According to r²SCAN, tetragonal CdGaAlTe4 (I-4) has an atomic volume of 32.7 A^3/atom.

According to r²SCAN, monoclinic K2HfAs6O12 (P21/c) has a volumetric mass density of 3.65 g/cm3 and an E_coh of 4.61 eV per atom.

At the r²SCAN level, LuMgAlC2 (P3m1) shows a magnetization M of 0.00 μB/atom.

According to r²SCAN, of the electrons alone, at long wavelengths, Zr3SiO8 (I-42m) has a RI of 2.150 and a birefringence Δn of 0.069.